Computed values

At the transition-state theory on r2SCAN+rVV10 level, bis(ethylcyclopentadienyl)ruthenium adsorbed on a full inhibitor layer of p-toluidine (bound by toluidine → C7H8N* + ½ H2; 5.6 per nm²) on TiN(100) (clean surface) (1.78 nm² cell) (remark: not checked against measurements; with estimated vibrations) shows a log10 of the rate constant of molecular desorption in s⁻¹ (150 °C) of 12.8.

At the optB88-vdW//r2SCAN+rVV10 level, WOCl4 adsorbed on a full inhibitor layer of (dimethylamino)trimethylsilane (bound by SiMe3(NMe2) + H* → SiC3H9* + C2H7N; 2.7 per nm²) on amorphous Al2O3 with 7.2 OH per nm² (1.11 nm² cell) (remark: not checked against measurements; one patch of a glass that a learned potential made; the slab has a lower form) shows a molecular adsorption energy (negative if bound) of -0.88 eV.

At the RPBE//r2SCAN+rVV10 level, the reaction HfCpCl3 → Hf(C5H5)Cl2* + Cl* (HfCpCl3 = trichloro(cyclopentadienyl)hafnium) on bare cobalt(0001) (0.84 nm² cell) (remark: r2SCAN+rVV10 missed its lab check on barriers) shows an activation barrier (from the adsorbed state) of 0.01 eV and a transition-state energy (relative to the separated reactants) of 0.44 eV.

According to ωB97M-V//r2SCAN+rVV10, the reaction O-H* + Hf(NMe2)4 → O-Hf(NMe2)3* + HNMe2 (Hf(NMe2)4 = tetrakis(dimethylamido)hafnium) on Si0.5Ge0.5(100) with OH on each dimer's Si and H on its Ge, on alternate sides of the row (1.22 nm² cell) (remark: not checked against measurements; one random arrangement of the alloy) has a reaction energy (from the separated reactants to the adsorbed products) of -2.45 eV, a reaction energy (from the separated reactants to the separated products) of -1.56 eV and a desorption energy of the gaseous product of 0.89 eV.

At the r2SCAN+rVV10 level, the reaction Ru(PhEt)(Et-chd) → Ru(PhEt)* + Et-chd* (Ru(PhEt)(Et-chd) = (1-ethyl-1,4-cyclohexadiene)(ethylbenzene)ruthenium) at a full inhibitor layer of acetylacetone (enol) (bound by Hacac → C5H7O2* + ½ H2; 2.7 per nm²) on bare copper(111) (1.48 nm² cell) (remark: not checked against measurements; the inhibitors move aside, over an unknown barrier) shows a reaction energy (from the separated reactants to the adsorbed products) of -0.56 eV.

At the rev-vdW-DF2//r2SCAN+rVV10 level, the reaction Si-H* + RuO4 → Si-(RuO4·H)* on (110)-oriented silicon terminated with one hydrogen per topmost surface atom (1.25 nm² cell) (remark: r2SCAN+rVV10 missed its lab check on barriers; a lower path may exist; a lower, reacted state exists; an electron probably moves on adsorption) shows an activation barrier (from the adsorbed state) of 0.11 eV.

At the transition-state theory on ωB97M-V//r2SCAN+rVV10 level, the reaction O-H* + HfCl4 → O-HfCl3* + HCl at a full inhibitor layer of trichloro(propyl)silane (bound by Si(nPr)Cl3 + H* → SiC3H7Cl2* + HCl; 2.5 per nm²), less one molecule per cell, on amorphous HfO2 with 6.7 OH per nm² (1.19 nm² cell, gas at 10 Pa) (remark: not checked against measurements; one patch of a glass that a learned potential made; with estimated vibrations) shows a Arrhenius activation energy of the reaction from the adsorbed state (250 °C) of 1.06 eV, a log10 of the rate constant of the reaction from the adsorbed state in s⁻¹ (250 °C) of 2.9, a log10 of the reverse rate constant in s⁻¹ (250 °C) of 8.3, a Arrhenius activation energy of desorption of the gaseous product (250 °C) of 0.18 eV, a log10 of the rate constant of desorption of the gaseous product in s⁻¹ (250 °C) of 12.5 and a log10 of the reaction probability per collision (250 °C) of 0.0.

According to transition-state theory on r2SCAN+rVV10, the reaction MoO2Cl2 → MoO2Cl* + Cl* at a full inhibitor layer of benzenethiol (bound by PhSH → C6H5S* + ½ H2; 2.0 per nm²), less one molecule per cell, on bare molybdenum(110) (1.54 nm² cell, gas at 10 Pa) (remark: not checked against measurements; an upper limit; with estimated vibrations) has a log10 of the net rate per site in s⁻¹, ignoring competing reactions (250 °C) of 4.2, a log10 of the net rate per site in s⁻¹, ignoring competing reactions (400 °C) of 4.2 and a log10 of the net rate per site in s⁻¹, ignoring competing reactions (550 °C) of 4.1.

According to transition-state theory on r2SCAN+rVV10, bis(cyclopentadienyl)ruthenium adsorbed on (2×1)-O/W(110) with 1/2 ML of O at 3-fold sites (1.13 nm² cell) (remark: not checked against measurements) has a Arrhenius activation energy of molecular desorption (250 °C) of 0.68 eV, a log10 of the prefactor of molecular desorption in s⁻¹ (250 °C) of 16.1, a log10 of the rate constant of molecular desorption in s⁻¹ (150 °C) of 7.9, a log10 of the rate constant of molecular desorption in s⁻¹ (250 °C) of 9.5, a log10 of the rate constant of molecular desorption in s⁻¹ (350 °C) of 10.5 and a log10 of the rate constant of molecular desorption in s⁻¹ (450 °C) of 11.3.

According to transition-state theory on rev-vdW-DF2//r2SCAN+rVV10, tetrakis(dimethylamido)hafnium adsorbed on a full inhibitor layer of pyridine (bound by pyridine → pyridine*; 1.9 per nm²) on Ru(0001) surface covered by disordered RuO2 with 3.8 OH/nm² (Ru native-oxide model) (1.57 nm² cell) (remark: not checked against measurements; its electronic state is in doubt; one patch of a glass that a learned potential made; the reference layer relaxed to a lower form; with estimated vibrations) has a Arrhenius activation energy of molecular desorption (250 °C) of 1.12 eV, a log10 of the rate constant of molecular desorption in s⁻¹ (150 °C) of 8.8, a log10 of the rate constant of molecular desorption in s⁻¹ (250 °C) of 11.4 and a log10 of the rate constant of molecular desorption in s⁻¹ (350 °C) of 13.1.

At the transition-state theory on rev-vdW-DF2//r2SCAN+rVV10 (no better than guessing on published processes) level, the initial uptake of (2,4-dimethylpentadienyl)(ethylcyclopentadienyl)ruthenium with no inhibitor on clean (0001) surface of ruthenium in comparison with amorphous Ta2O5 bearing 4.7 OH per square nanometer (precursor at 10 Pa) (remark: this method missed its lab check on sticking probabilities; first steps on ideal surfaces, not a film's selectivity; one patch of a glass that a learned potential made; the slab has a lower form; this approach missed its lab check on selectivity; uptake on Ru(0001) may be too high; uptake on Ta2O5 may be too low) shows a log10 of the uptake rate on Ru(0001) over that on Ta2O5 (250 °C) of 9.3 and a log10 of the uptake rate on Ru(0001) over that on Ta2O5 (350 °C) of 7.6.

At the transition-state theory on r2SCAN+rVV10 level, HfCl4 adsorbed on a full inhibitor layer of aniline (bound by aniline → C6H6N* + ½ H2; 3.4 per nm²), less one molecule per cell, on bare W-terminated (0001) surface of WC (0.88 nm² cell) (remark: not checked against measurements; the layer has a lower form; with estimated vibrations) shows a Arrhenius activation energy of molecular desorption (250 °C) of 1.86 eV, a log10 of the prefactor of molecular desorption in s⁻¹ (250 °C) of 17.5, a log10 of the rate constant of molecular desorption in s⁻¹ (150 °C) of -4.6, a log10 of the rate constant of molecular desorption in s⁻¹ (250 °C) of -0.3 and a log10 of the rate constant of molecular desorption in s⁻¹ (350 °C) of 2.5.

According to r2SCAN+rVV10, H2 adsorbed on methylated amorphous SiO2 (a model of SiOCH), with 2.8 Si-CH3 and 1.4 OH per nm², carrying the product of O-H* + Mo(MeCp)(CO)2(NO) → O-Mo(CO)2(NO)* + MeCpH (1.45 nm² cell) (remark: one patch of a glass that a learned potential made; the slab may have a lower form) has a change in the cell's dipole moment on adsorption (positive if its positive end points outward) of 0.29 e Å, a zero-point correction to the adsorption energy of 0.11 eV and a harmonic entropy of adsorption (250 °C, 1 bar) of -102 J/(mol K).

According to transition-state theory on rev-vdW-DF2//r2SCAN+rVV10, the reaction [C4H9N]H* + Ru(EtCp)2 → [C4H9N]Ru(EtCp)* + EtCpH (Ru(EtCp)2 = bis(ethylcyclopentadienyl)ruthenium) at a full inhibitor layer of butylamine (bound by BuNH2 → C4H10N* + ½ H2; 2.5 per nm²) on bare ruthenium(0001) (1.57 nm² cell, gas at 10 Pa) (remark: not checked against measurements; an unconfirmed saddle; the separated products may be too high; with estimated vibrations) has a log10 of the net rate per site in s⁻¹, ignoring competing reactions (150 °C) of -23.2, a log10 of the net rate per site in s⁻¹, ignoring competing reactions (250 °C) of -18.8 and a log10 of the net rate per site in s⁻¹, ignoring competing reactions (350 °C) of -16.0.

According to HSE06-D3(BJ)//r2SCAN+rVV10, the reaction Ir(MeCp)(chd) → Ir(MeCp)* + chd (Ir(MeCp)(chd) = (1,3-cyclohexadiene)(methylcyclopentadienyl)iridium) on amorphous Si3N4 with 4.3 NH2 and 4.3 NH per 100 Å² of surface (1.16 nm² cell) (remark: r2SCAN+rVV10 missed its lab check on barriers; a higher saddle may lie on the way; a lower path may exist; its edge-sharing tetrahedra may be unusually reactive; one patch of a glass that a learned potential made; the saddle covers only part of the step; the slab has a lower form) has an activation barrier (from the adsorbed state) of 3.32 eV and a transition-state energy (relative to the separated reactants) of 2.26 eV.

According to transition-state theory on rev-vdW-DF2//r2SCAN+rVV10, the reaction C2H5O* + H2 → EtOH + H* at a full inhibitor layer of ethanol (bound by EtOH + OH* → C2H5O* + H2O; 4.7 per nm²) on amorphous Ta2O5 with 4.7×10¹⁴ OH/cm² (1.27 nm² cell, gas at 10 Pa) (remark: r2SCAN+rVV10 missed its lab check on layers' densities and losses; a higher saddle may lie on the way; an unconfirmed saddle; one patch of a glass that a learned potential made; the slab has a lower form; with estimated vibrations) has a Arrhenius activation energy of the reaction from the adsorbed state (250 °C) of 1.17 eV, a log10 of the rate constant of the reaction from the adsorbed state in s⁻¹ (250 °C) of 0.4 and a log10 of the reaction probability per collision (250 °C) of -15.8.

According to transition-state theory on optB88-vdW//r2SCAN+rVV10, the reaction [C5H14NSi]* + MoO2Cl2 → Cl* + [C5H14NSi]MoO2Cl* at a full inhibitor layer of (dimethylamino)trimethylsilane (bound by SiMe3(NMe2) → SiC5H14N* + ½ H2; 1.9 per nm²) on bare iridium(111) (1.59 nm² cell, gas at 10 Pa) (remark: not checked against measurements; an unconfirmed saddle; with estimated vibrations) has a log10 of the rate constant of the reaction from the adsorbed state in s⁻¹ (400 °C) of 5.9.